Simulation summary

## tetragonal Pt-Ni-Ga compound Pt<sub>2</sub>NiGa (P4/mmm)
r2SCAN results
cell volume per atom: 14 Å³/atom

## LaAlAs2O6 (R-3)
MACE-MPA-0 (machine-learned potential) results
remark: without LO-TO splitting
highest Γ-point phonon frequency: 709 1/cm